compound; symmetry; case; functional; remark; result
β-Si3N4(0001) with 6.0 NH2/nm² and 6.0 NH/nm²; -; band of the symmetric N-H stretch of hydrogen-bonded NH2 bonded to Hf and Si (one mode per cell) at the reacting site after the step N-H* + HfCl4 → N-HfCl3* + HCl, 1.5 nm² per periodic cell; rev-vdW-DF2; "such values missed their lab check in r2SCAN+rVV10; the product may have lower forms"; wave number (harmonic) 3267 1/cm
Ru(CO) adsorbed on the Al-terminated RuAl(100) surface pre-covered by 16.7 O nm⁻²; -; slab cell with a surface area of 1.07 nm²; RPBE//rev-vdW-DF2; "the same calculation in rev-vdW-DF2 missed its lab check on clean surfaces; the surface itself rearranges; the layer rearranges into a lower form than its reference; the layer has a lower arrangement that the search missed"; formation energy taking Ru(s), CH4(g), H2O(g) and H2(g) as the reference states 3.28 eV
(Ca, Ti) co-doped layered hexagonal Al0.67Sc0.33N with 8.33% Ca and 8.33% Ti on the cation sites, layers held flat; -; stress-free, Al24Sc16Ti4Ca4N48 SQS supercell, one configuration; PBEsol; not checked against measurements; relative energy with respect to the wurtzite phase 24.0 meV per formula unit
amorphous HfO2 with 6.7 OH per nm², then modified (added HCl: 5.0 per nm²); -; recoil ejection of HfCl2 from the surface, centre-of-mass kick of 7.127 eV on HfCl2 along the outward normal, anchored by 4 Hf-O and 1 Hf-Cl bonds, Hf 1.85 Å under the highest atom, 1.19 nm² cell, 0 K, one trajectory, fragment defined as the kicked atoms plus attached ligands, excluding any that came off; r²SCAN molecular dynamics; "may be off, as the trajectory didn't conserve energy well; a learned potential made the glass"; "normal kinetic energy of the departing fragment at 23.8 fs 5.20 eV; normal kinetic energy of the departing fragment at 52.3 fs 2.70 eV; normal kinetic energy of the departing fragment at 94.3 fs 1.15 eV; normal kinetic energy of the departing fragment at 158.8 fs 0.62 eV; normal kinetic energy of the departing fragment at 229.3 fs 0.59 eV; normal kinetic energy of the departing fragment at 307.3 fs 0.55 eV"
HfO2/SiO2/Si0.75Ge0.25(001) (channel strained to Si); -; "N on Si's site with added H (charge 0; 3.2 Å into the Si0.75Ge0.25 from the Si0.75Ge0.25/SiO2 interface at the channel's upper face; nearest its centre are H at 1.0 Å, N at 1.0 Å and Si at 2.1 Å) in a stack"; PBEsol on HSE06 geometries; "atoms' shifts narrowly missed their lab check; one small model of the interface; the alloy is an ordered stand-in"; "defect-induced ΔEB(Si 2p) (initial state, one atom 3.8 Å from the defect center, higher of 2 distinct values there) 0.19 eV; defect-induced Si 2p BE shift without final-state effects (mean of 2 atoms 3.9 Å from the defect center) -0.18 eV; initial-state Si 2p binding energy shift due to the defect, for a single atom 4.1 Å from the defect centre -0.04 eV; initial-state Si 2p binding energy shift due to the defect, for a single atom 4.2 Å from the defect centre -0.10 eV; initial-state Si 2p BE shift due to the defect for the atom with the lower of 2 distinct values 4.4 Å from its center -0.06 eV; defect-induced ΔEB(Si 2p) (initial state, one atom 4.4 Å from the defect center, higher of 2 distinct values there) 0.02 eV"
Ge–H oxidation in GeH(SiH3)2–H (SiGe model cluster) by HO2⁻(aq); -; single-step oxidation in 1 M etchant, 3 extra water molecules treated explicitly; LC-ωPBE-D3(BJ)/SMD//B3LYP-D4; "this method missed its lab check; the change with temperature is unreliable; ωB97M-V's barriers for Ge and SiGe are far above those from measured etch rates"; log10 of the Eyring rate constant per bond (s⁻¹) at 80 °C and 1 M etchant -11.2
Pca2_1 Hf0.5Zr0.5O2(111) ferroelectric capacitor with Pt(111) electrodes under short-circuit boundary conditions; -; 6 cation planes thick, ordered alloy, fcc Pt strained to fit the film, abrupt single-domain model, polarization counted from cubic fluorite, with Si in place of all the outermost cations at its top interface; TASK on r²SCAN+rVV10 geometries; "not checked against measurements; an electrode reconstructed; rough, as the potential in the film isn't linear; such voltages were far off in lab checks, mostly with the wrong sign"; built-in voltage Vbi (top minus bottom electron barrier, D = 0) 0.66 V
one extra W atom in 7% F fluorosilicate glass (SiOF); -; averaged over cells with only the lowest-energy site of each counted; HSE06 on r²SCAN geometries; "not checked against measurements; the glass is a bond-switching model"; "transition level ε(2+/3+) measured from the VBM 1.22 eV; transition level ε(1+/2+) measured from the VBM 3.20 eV; transition level ε(0/1+) measured from the VBM 4.20 eV"
amorphous indium gallium zinc oxide with an atomic ratio of In:Ga:Zn = 10:1:1; -; "O atom (neighbours In at 2.16 Å (which has 6 O), In at 2.16 Å (6 O), In at 2.18 Å (6 O), In at 2.19 Å (5 O); 3.65 Å from the defect) at an O vacancy (charge +2; the missing O was bonded to 2 In and 1 Ga; nearest metals Ga at 2.1 Å, In at 2.4 Å, In at 2.4 Å, Zn at 2.9 Å and In at 3.5 Å), 1 eV line broadening, absolute energy scale set by the measured peak of ZnO"; LAK with a full core hole on r²SCAN geometries; "such values missed their lab check; a learned potential made the glass"; "E_onset (O K-edge, σ = 0.25 Mb) 531.74 eV; spectral centroid Ec of the oxygen K-edge absorption in the range 528 to 548 eV 538.33 eV; energy position of peak 1 of 2 in the O K-edge X-ray absorption near-edge structure 533.6 eV; hν at the 2nd of 2 O K-edge absorption maxima 537.1 eV"
Ni2Al3; P-3m1; P migration by the interstitial mechanism, at rest P takes a site of Al and pushes that atom out, in the fastest direction, within the (001) plane, under 1 bar of P2, as if the solution stayed dilute and no compound formed; PBEsol + harmonic transition-state theory on rescaled r²SCAN geometries and vibrations; "not checked against measurements; one saddle of the network is mostly a move of host atoms, with an assumed prefactor; beyond the dilute limit, so only a formal value"; "log10 permeability in atoms/(m·s) at 100 °C 12.8; log10 permeability in atoms/(m·s) at 400 °C 15.1"
amorphous indium gallium zinc oxide with an atomic ratio of In:Ga:Zn = 4:1:1; -; "O atom (bonded to 4 In; 3.19 Å from the defect) at interstitial H (charge +1; as a hydroxyl; nearest metals In at 2.5 Å, Zn at 2.5 Å, In at 2.6 Å, In at 2.8 Å and In at 3.0 Å)"; r²SCAN; "such values missed their lab check; a learned potential made the glass; the sign means little, as η is near 1"; "C_Q (e²qQ/h) of ¹⁷O -1.77 MHz; EFG asymmetry parameter η 0.91"
α-Al2O3; R-3c; Cl on O's site next to Si on Al's site, charge -1, spin 1/2, about C1 symmetry, nucleus: O with 4 Al at 1.87 to 1.98 Å, 2.72 Å from the atom with the most spin; PBEsol on HSE06 geometries; -; "¹⁷O isotropic hyperfine coupling constant -24.7 MHz; electron–nuclear dipolar coupling constant T for ¹⁷O (A∥ = A_iso + 2T) -3.19 MHz; ¹⁷O nuclear quadrupole coupling e²Qq/h 2.36 MHz; atomic spin population (Voronoi partitioning) 0.024 electrons"
the gas-phase ligand exchange ScHCl2 + SiH4 → ScH2Cl + SiH3Cl; -; -; collision-limit rate theory on PW6B95-D3(BJ)//ωB97X-D3(BJ); "not checked against measurements; no saddle was found, and the real rate may be far lower"; "log10 k∞ at 100 °C (upper limit, k∞ in cm³ molecule⁻¹ s⁻¹) -28.9; log10 k∞ at 200 °C (upper limit, k∞ in cm³ molecule⁻¹ s⁻¹) -24.5; log10 k∞ at 300 °C (upper limit, k∞ in cm³ molecule⁻¹ s⁻¹) -21.7; log10 k∞ at 400 °C (upper limit, k∞ in cm³ molecule⁻¹ s⁻¹) -19.7"
amorphous indium gallium zinc oxide with an atomic ratio of In:Ga:Zn = 3:1:1; -; "O atom (bonded to 4 In; 3.26 Å from the defect) at an O vacancy holding two H (charge +2; as one H on metal and a hydroxyl; the missing O was bonded to 4 In; nearest metals In at 2.1 Å, In at 2.5 Å, In at 2.6 Å, In at 3.1 Å and In at 3.7 Å)"; r²SCAN; "such values missed their lab check; a learned potential made the glass; the sign means little, as η is near 1"; "C_Q (e²qQ/h) of ¹⁷O -1.72 MHz; EFG asymmetry parameter η 0.94"
α-cristobalite SiO2(101) surface with 4.9 single silanol groups/nm²; -; "reaction Zn-O-H* + Sn(NMe2)4 → Zn-O-Sn(NMe2)3* + HNMe2 (next cycle's ligand exchange; following O-H* + ZnMe2 → O-ZnMe* + CH4 and then O-ZnMe* + H2O → O-Zn(OH)* + CH4; the grafted Zn is bonded to one O and one OH of the surface), A_cell = 1.63 nm²"; rev-vdW-DF2//r²SCAN+rVV10; "r2SCAN+rVV10 missed its lab check on barriers; the barrier may be largely the molecule's release from another site"; "Ea (from the adsorbed state) 0.37 eV; energy of the transition state with respect to the infinitely separated reactants -1.35 eV; reverse activation energy relative to the adsorbed products 0.46 eV; effective barrier with desorption included (largest climb from any state to a later one along the reaction path) 0.77 eV"
the gas-phase silylation RhCl(PF3)2 + SiHCl3 → Rh(SiCl3)(PF3)2 + HCl; -; -; transition-state theory with Eckart tunneling on ωB97M-V//ωB97X-D3(BJ); "not checked against measurements; overstated, as the saddle lies below the reactants"; "log10(k∞/k_coll) at 100 °C -5.2; log10(k∞/k_coll) at 200 °C -5.3; log10(k∞/k_coll) at 300 °C -5.4; log10(k∞/k_coll) at 400 °C -5.4"
cubic In2O3; -; point defect Os(In), In site, CN = 6 (O), d_avg = 2.18 Å, M = 2 μB (q = +3), 3 μB (q = +2), metastable at q = +3; HISS; "the host also self-traps holes; such values missed their lab check"; vertical absorption energy for exciting a valence band electron to the defect at charge +3 1.51 eV
4H-SiC; P63mc; V(C)–Ga(Si) center, 4H polytype, charge 0, spin 1/2, on the hexagonal site of Si and the quasi-cubic site of C, about Cs symmetry, nucleus: Si with 3 C at 1.87 to 1.91 Å, 3.19 Å from the atom with the most spin, mean of 2 alike; PBEsol on HSE06 geometries; the isotropic part lacks core polarization; "Fermi-contact hyperfine coupling a for silicon-29 -88.2 MHz; anisotropic ²⁹Si hyperfine constant b (A∥ = a + 2b) -8.25 MHz"
gaseous AgCl(CO); -; name: carbonylchlorosilver; G0W0@ωB97X-D3(BJ)//ωB97X-D3(BJ); not checked against measurements; "binding energy of occupied level 7 counted down from the HOMO, degenerate levels counted once 18.5 eV; binding energy of occupied level 8 counted down from the HOMO, degenerate levels counted once 21.3 eV; binding energy of occupied level 9 counted down from the HOMO, degenerate levels counted once 23.0 eV; binding energy of occupied level 10 counted down from the HOMO, degenerate levels counted once 37.6 eV"
polar orthorhombic (Pca21) Hf0.5Zr0.5O2 with Eu on 12.5% of the cation sites and compensating vacancies on 3.12% of the O sites; -; cell and ions relaxed to zero stress, single Hf14Zr14Eu4O62 SQS cell, single-domain state, 1 along the long axis, 3 along P measured from the fluorite phase; r²SCAN+rVV10; -; "clamped-ion piezoelectric constant e33 0.51 C m⁻²; internal-strain contribution to the piezoelectric constant e33 -1.38 C m⁻²; clamped-ion elastic constant C33 417 GPa"
elementary step (CH3)2NNH2* → CH3N(CH2)NH2* + H* on N(CH3)2-covered Mo(110) with 4.5 preadsorbed N(CH3)2 per nm²; -; slab cell with a surface area of 1.12 nm²; harmonic transition-state theory on optB88-vdW//rev-vdW-DF2; "the same calculation in rev-vdW-DF2 missed its lab check on clean surfaces' barriers; the layer rearranges into a higher form than its reference, and a lower one may exist; the barrier may be too high, as the path starts above the reactants' lowest state; may be too fast, as any rise to the separated fragments isn't counted"; "log10(kf/s⁻¹) at 200 °C 3.4; log10(kf/s⁻¹) at 300 °C 5.0; log10(kf/s⁻¹) at 400 °C 6.1"
H/Si(100)-(2×1) with H-Si-Si-H dimers; -; etch step Br2(g) → Br (held as an anion, near the surface but with no covalent bond to it) + Br (on a further Si and its neighbour Si), with the surface's Si-Si parted (the first reaction of Br2 near the Si-Si dimer bond of (*Si)2(*SiH)SiBr), A_cell = 1.18 nm²; HSE06-D3(BJ)//r²SCAN+rVV10; not checked against measurements; "E_ads of the reactant (negative if bound) -0.44 eV; E(product) − E(separated reactants) -0.09 eV"
CuAu-I ordered In0.5Ga0.5As; P-4m2; point defect Be(Ga), In and Ga in alternate (001) planes (the real alloy is mostly random), charge -1, D2d symmetry, local vibrational mode: the highest of 2, 2-fold degenerate; HSE06 at r²SCAN's lattice; -; ω_harm (64-site cell, 1 k-point) 446 1/cm
five-coordinate site of α-AlF3(01-12); -; "ligand transfer F* + TiCl4 → Cl* + TiFCl3, which hands Cl to a top Al atom (originally bonded to 5 F; already with 2 Cl in place of as many F), 1.92 nm² slab cell"; r²SCAN+rVV10; "not checked against measurements; other bonds change too; the ligand ends on another atom"; overall reaction energy, separated reactants to separated products 0.04 eV